Computed values

slab model of the orthorhombic Pbcn Hf0.5Zr0.5O2 (110) surface (free-standing, 4 cation layers), indexed on a 5.0 × 5.7 × 5.2 Å cell, Hf and Zr in alternate planes, with 3 H2O taken up on each face per 39 Å² cell
functional: one-shot HSE06 on r²SCAN+rVV10 orbitals and geometries
remark: not checked against measurements; it may have no barrier to the lower form; some molecules are loosely bound and turn easily; sensitive to the arrangement of H; only metastable
ionisation energy minus that of the adsorbate-free film (taken from the bulk valence band edge, mean of both sides): 0.25 eV

a free-standing (-101) film of 8 cation layers cut from monoclinic (P21/c) HfO2, with 3 HCl taken up on each face per 35 Å² cell
functional: one-shot HSE06 on r²SCAN+rVV10 orbitals and geometries
remark: not checked against measurements; some molecules are loosely bound and turn easily; sensitive to the arrangement of H
ionisation energy minus that of the adsorbate-free film (taken from the bulk valence band edge, mean of both sides): 1.75 eV

a free-standing (001) film of 6 cation layers cut from θ (C2/m) Al2O3, indexed on a 11.8 × 2.9 × 5.6 Å cell, 2×1 cell, with 3 HF taken up on each face per 34 Å² cell
functional: one-shot HSE06 on r²SCAN+rVV10 orbitals and geometries
remark: not checked against measurements; some molecules are loosely bound and turn easily; sensitive to the arrangement of H
ionisation energy minus that of the adsorbate-free film (taken from the bulk valence band edge, mean of both sides): -1.62 eV

isolated slab with 8 metal-atom layers built from bulk ferroelectric Pca21 ZrO2 in the (101) orientation, polar axis c, at -1.5% biaxial strain, with 1 × (OH⁻ added on the positive face and H⁺ added on the negative face) per 36 Å² cell
functional: HSE06 on r²SCAN+rVV10 geometries
remark: not checked against measurements; the bare film is only metastable; sensitive to the arrangement of H
ionisation energy minus that of the adsorbate-free film (taken from the bulk valence band edge, mean of both sides): -0.40 eV